Calculated properties

According to DFT (PBEsol), the (110) surface of bcc indium (13.2 Å film) has a density of states N(E) averaged over approximately E_F ± 0.2 eV of 0.566 states/eV per atom.
At the optB88-vdW level, the (101) surface of AuTl2 (space group No. 140) (9.1 Å film) (remark: doubtful) shows a density of states N(E) averaged over approximately E_F ± 0.2 eV of 0.451 states/eV per atom.
At the r2SCAN meta-GGA level, the (111) surface of fluorite-type cobalt disilicide (space group No. 225) (18.6 Å film) shows a density of states N(E) averaged over approximately E_F ± 0.2 eV of 0.460 states/eV per atom.
At the r2SCAN+rVV10 level, the (001) surface of RuRhO4 (space group No. 14) (10.3 Å film) shows a density of states N(E) averaged over approximately E_F ± 0.2 eV of 0.456 states/eV per atom.
According to PBE+D4, Li2AgAl (space group F-43m) has a density of states N(E) averaged over approximately E_F ± 0.2 eV of 0.321 states/eV per atom and an average band velocity magnitude at E_F of 9.978 10⁵ m/s.
At the DFT (PBE) level, the (010) surface of CoNi2Al2 (space group Imm2) (5.3 Å film) shows a density of states N(E) averaged over approximately E_F ± 0.2 eV of 1.194 states/eV per atom.
At the DFT-LDA level, the (100) surface of TaW2Mo2 (space group C2/m) (12.9 Å film) shows a density of states N(E) averaged over approximately E_F ± 0.2 eV of 0.700 states/eV per atom.
According to DFT (PBE), the (11-20) surface of Al4P2S3 (space group No. 187) (11.3 Å film) has a density of states N(E) averaged over approximately E_F ± 0.2 eV of 0.165 states/eV per atom.